Calculated properties

Q: What does HISS give for a dangling bond on a Ga atom back-bonded to two As and one O, near the interface between Al₂O₃ and In₀.₅Ga₀.₅As(001) terminated by cations (0.5 Å into the In0.5Ga0.5As from interface 1, the upper cation-terminated (001) face of In0.5Ga0.5As against Al2O3, total charge 0, reaction: among the atoms of Ga• + HCl, a step that breaks As-In, In-O, O-Al and Cl-H and forms In-O, In-Cl, Ga-H and Al-O) (remark: one path at one site in one model; a more direct path may be much lower; not checked against measurements)?
A: The reverse barrier is 1.06 eV.

Q: What does DD-PBE0 on HSE06 geometries give for boron incorporated on the silicon sublattice complexed with magnesium incorporated on the silicon sublattice (B_Si–Mg_Si) in 4H-SiC [#186] (4H polytype, charge -1, spin 1, on the quasi-cubic site of Si and the quasi-cubic site of Si, about C1 symmetry, nucleus: Si with 4 C at 1.88 to 1.90 Å, 1.88 Å from the atom with the most spin) (remark: the ground state is unsure)?
A: The net spin on the atom (in its Voronoi cell) is 0.008 electrons.

Task: estimate the r²SCAN with semicore states result for a Zn atom (bonded to 4 O at 1.92 to 2.00 Å) in amorphous In-Ga-Zn oxide (In:Ga:Zn = 2:1:3) (defect-free, quenched sample 7) (remark: such values missed their lab check; a learned potential made the glass).
Answer: quadrupole coupling C_Q of ⁶⁷Zn -13.8 MHz

Task: estimate the PBEsol on rescaled r²SCAN geometries result for C bound to the Ta vacancy in Ta₄N₅ [#87] (C next to 1 N, host N displaced off the lattice sites) (remark: not checked against measurements; a site further from the vacancy may bind it more).
Answer: binding energy of interstitial C to the vacancy (positive if they attract, without zero-point energy) 0.38 eV and binding energy of interstitial C to the vacancy (positive if they attract, with zero-point energy from r2SCAN) 0.36 eV

Q: What does hybrid DFT (HSE06) give for calcium incorporated on the yttrium sublattice complexed with fluorine incorporated on the oxygen sublattice (Ca_Y–F_O) in bixbyite Y₂O₃ (in its lowest form at each charge) (remark: not checked against measurements)?
A: The transition level above valence band (0/-1) is 5.41 eV, the pressure coefficient of the transition level's height above the valence band (0/-1) is 17 meV/GPa and the pressure coefficient of the transition level's depth below the conduction band (0/-1) is 12 meV/GPa.

Task: estimate the r²SCAN-D4/SMD//B3LYP-D4 result for Si(OSiH₃)(CH₃)₂–OSiH₃ + H₂F₃⁻(aq) (Si–O cleavage, low-k SiCOH cluster model) (3 further explicit waters, etchant at 1 mol/L, associative path) (remark: this method missed its lab check; a lower path may exist).
Answer: Gibbs energy barrier at 25 °C (largest rise from the reactants or any minimum reached first) 72.4 kJ/mol and log10 of the Eyring rate per bond in s⁻¹ (25 °C, 1 mol/L of etchant) 0.1

Task: estimate the rev-vdW-DF2 result for Mn_6/ML-MoTe₂ (ML = monolayer) (lowest form found, unreacted with the surface) (remark: the same calculation in r2SCAN+rVV10 missed its lab check; an atom lies within the surface; includes the cost of raising sunken adatoms to the surface; rests on an intact structure that is metastable against reacting with the surface; the program warned about an electronic state; its magnetic state differs between methods).
Answer: energy to detach one atom as an isolated adatom -0.92 eV

Q: What does harmonic transition-state theory on optB88-vdW//rev-vdW-DF2 give for the reaction Ni(EtCp)2* → Ni(EtCp)* + (EtCp)* on Ni/Si-terminated NiSi(111) precovered with 3.9 CH3 per nm² (1.54 nm² cell) (remark: the same calculation in rev-vdW-DF2 missed its lab check on clean surfaces' barriers; a lower path may have been missed; DFT didn't follow the whole path; may be too fast, as any rise to the separated fragments isn't counted)?
A: The log10 of the forward rate constant in s⁻¹ (200 °C) is 0.4, the log10 of the forward rate constant in s⁻¹ (300 °C) is 2.6 and the log10 of the forward rate constant in s⁻¹ (400 °C) is 4.1.

Q: What does RPBE-D3(0) on r²SCAN+rVV10 geometries give for one Cl atom on suspended single-layer hexagonal BN containing a one-ring (six-atom) vacancy with 6 edge atoms each passivated by a single H (at the transition state for passing through)?
A: The net spin moment is 1 μB.

Q: What does G0W0@ωB97X-D3(BJ)//ωB97X-D3(BJ) give for gaseous NbI2 (name: niobium diiodide) (remark: not checked against measurements)?
A: The binding energy of occupied level 7 (counted from the highest, with levels of like energy grouped) is 12.2 eV and the binding energy of occupied level 8 (counted from the highest, with levels of like energy grouped) is 20.8 eV.

Q: What does DFT (PBEsol) give for InAs [#216] (in compression along [111], other stresses relaxed) (remark: not checked against measurements; in r2SCAN an instability sets in before the peak)?
A: The ideal compressive strength (first peak of the true stress) is 11.7 GPa and the engineering compressive strain at the peak stress is 20 %.

Task: estimate the HISS result for magnesium incorporated on the silicon sublattice complexed with the oxygen vacancy (Mg_Si–V_O) in alpha-quartz SiO₂ [#154] (net spin 1 μB at charge -1 and 0 μB at charge -2, in a metastable form at charge -2) (remark: such values missed their lab check).
Answer: relaxation energy (charge -1, from the geometry of charge -2) 1.78 eV, Huang Rhys factor (charge -1, from the geometry of charge -2) 46, effective phonon energy (charge -1, along the -1/-2 configuration coordinate) 33 meV, relaxation energy (charge -2, from the geometry of charge -1) 2.00 eV, Huang Rhys factor (charge -2, from the geometry of charge -1) 40 and effective phonon energy (charge -2, along the -1/-2 configuration coordinate) 44 meV

Task: estimate the r²SCAN+rVV10 result for a shorted capacitor of polar (Pca21) HfO2 (001) between W(110) electrodes (8 cation planes thick, bcc W strained to fit the film, abrupt single-domain model, polarization counted from cubic fluorite, with 1/2 O removed and 1/2 N added for each outermost cation at its top interface) (remark: not checked against measurements; such voltages were far off in lab checks, mostly with the wrong sign).
Answer: built-in voltage (top electron barrier minus bottom, at zero displacement field) -0.44 V

Q: What does LAK with a full core hole on r²SCAN geometries give for an O atom (neighbours Ga at 2.00 Å (which has 6 O), Ga at 2.01 Å (5 O), In at 2.09 Å (4 O), In at 2.36 Å (6 O)) in a-In-Ga-O (cation ratio In:Ga = 1:1) (defect-free, quenched sample 6, 1 eV broadening, energy scale calibrated to ZnO's measured peak) (remark: such values missed their lab check; a learned potential made the glass)?
A: The onset of the O K-edge absorption (where the cross-section reaches 0.25 Mb) is 531.77 eV, the centroid of the O K-edge absorption (over 528 to 548 eV) is 538.34 eV, the peak energy of the O K-edge absorption (1st of 3 peaks) is 534.4 eV, the peak energy of the O K-edge absorption (2nd of 3 peaks) is 537.1 eV and the peak energy of the O K-edge absorption (3rd of 3 peaks) is 541.9 eV.

Task: estimate the hybrid DFT (HSE06) result for Er on B's site in BN [F-43m].
Answer: distance from the Er atom to its nearest neighbour, N (charge +1) 1.93 Å, displacement of the Er atom from the lattice site (charge +1) 0.23 Å, distance from the Er atom to its nearest neighbour, N (charge 0) 1.95 Å and displacement of the Er atom from the lattice site (charge 0) 0.03 Å

Task: estimate the DFT (r2SCAN) result for C substituting for Si at the coincidence interface of tetragonal MoSi₂(110) with N-terminated WC-type TaN(0001) (most stable site, one solute atom per 0.71 nm², matched at 4:9 surface cells, rotated by 0.1°, TaN strained by 2.8% and 2.5%) (remark: an idealized interface, with no sites tried inside the TaN).
Answer: shortest C-N distance from the solute 1.25 Å, Bader charge of the C solute 0.43 e and Voronoi volume of the C solute 14.6 Å³

Q: What does binary-encounter-Bethe (BEB) theory on Hartree-Fock orbitals with an ωB97M-V threshold give for gaseous Mn(EtCp)(OH) (name: (ethylcyclopentadienyl)(hydroxo)manganese) (remark: not checked against measurements; its ionization threshold is unsure)?
A: The electron-impact ionization rate coefficient (Maxwellian electrons, kT = 2 eV) is 7.5e-16 m³/s, the electron-impact ionization rate coefficient (Maxwellian electrons, kT = 3 eV) is 4.8e-15 m³/s, the electron-impact ionization rate coefficient (Maxwellian electrons, kT = 5 eV) is 2.8e-14 m³/s and the electron-impact ionization rate coefficient (Maxwellian electrons, kT = 10 eV) is 1.4e-13 m³/s.

Task: estimate the r²SCAN+rVV10 result for N-doped antipolar Pbca Hf₀.₅Zr₀.₅O₂ (3.12% of anion sites) with charge-compensating vacancies on 1.56% of the O sites (clamped to the polar phase's (001) plane at 0% biaxial strain, in its own lowest orientation, one quasi-random Hf16Zr16O61N2 cell) (remark: not checked against measurements).
Answer: energy relative to the polar Pca21 film -11.8 meV per formula unit

Q: What does hybrid DFT (HSE06) give for vanadium incorporated on the aluminum sublattice in rhombohedral LaAlO₃ [#167] (in its lowest form at each charge) (remark: rough, as the host's stress is far from linear; it may have changed its form; not checked against measurements)?
A: The change in formation energy at -2% biaxial strain in the (001) plane (charge +2, Fermi level at the valence band top) is 138 meV.

Task: estimate the PBEsol ΔSCF on r²SCAN+rVV10 geometries result for a C atom (bonded to N and 3 C; one of 2 alike) of intact adsorbed W(NtBu)2(NMe2)2 on bare (111)-oriented iridium surface (coverage 0.63 per nm²) (remark: its lab check passed, but had no case like this; a charge-transfer final state, so the main line may lie higher).
Answer: core-level C 1s binding energy (from the Fermi level, calibrated to one measured line) 286.22 eV

Q: What does RPBE//r²SCAN+rVV10 give for the reaction Cl(g) + H* → HCl(g) (abstraction by a radical) at a surface C atom on 4H-SiC(0001̄) with hydrogen surface termination (0.98 nm² cell) (remark: not checked against measurements; a state is metallic, and so sensitive to the k-mesh; the surface has already gained unpaired spins)?
A: The adsorption energy before reaction (negative if bound) is -0.97 eV.

Q: What does r²SCAN+rVV10 give for vacancy-compensated Ba-doped Pca2₁ Hf₀.₅Zr₀.₅O₂, Ba on 3.12% of cation sites and vacancies on 1.56% of O sites (clamped to the polar phase's (001) plane at +2% biaxial strain, in its own lowest orientation, one quasi-random Zr16Hf15BaO63 cell)?
A: The volume per cation site is 34.51 Å³ and the mean in-plane stress (positive if tensile) is 5.2 GPa.

Task: estimate the DFT (r2SCAN) result for an O atom (bonded to 1 Ga and 3 Zn; 2.76 Å from the defect) at an O vacancy (charge +2; the missing O was bonded to 1 Ga and 2 Zn; nearest metals Zn at 2.1 Å, Zn at 2.3 Å, Ga at 2.9 Å, Zn at 3.1 Å and Zn at 3.2 Å) in In-Ga-Zn oxide (amorphous, 1:1:4 metal atomic ratio) (remark: such values missed their lab check; a learned potential made the glass).
Answer: quadrupole coupling C_Q of ¹⁷O 3.82 MHz and field-gradient asymmetry η 0.30

Task: estimate the PBE0-D3(BJ) on r²SCAN+rVV10 geometries result for the reaction W-O + NH3 → W-NH2 + H-O of one molecule with one W-O bond in a-WO₃ (at one 1.94 Å bond picked for a low transition state, with the attacked W bonded to 5 O, and the leaving O to 2 W at an angle of 105° to the bond) (remark: barely checked against measurements; a learned potential made the glass; other bonds change too; its cells are open ones, with large voids; probably about 0.2 eV too low, to judge by coupled cluster on molecules; the search is unsure in glasses with a metal; counted from a lower form of the glass).
Answer: transition-state energy (relative to the free gas and the empty glass) -0.88 eV